Simulation summary

crystal & space group & method & result \\
\hline
Ga$_{3}$BP$_{4}$ & No. 115 & PBEsol & cell volume per atom 17.7 Å³ per atom \\
CsAg$_{2}$RhF$_{6}$ & No. 148 & PBEsol+DMFT & largest long-lived d-shell local moment in the paramagnetic state 0.028 μB; maximum equal-time d-shell moment 0.804 μB \\
AcLu$_{3}$O$_{6}$ & No. 8 & HSE06 & computed bandgap 4.81 eV \\
NiFe2ZnN & P4/mmm & r2SCAN+SOC & DOS within ~0.2 eV of E$_{F}$ 0.475 states/eV per atom; largest single-site spin moment (m$_{max}$) 2.568 μB; magnitude of the largest atomic orbital magnetic moment 0.035 μB \\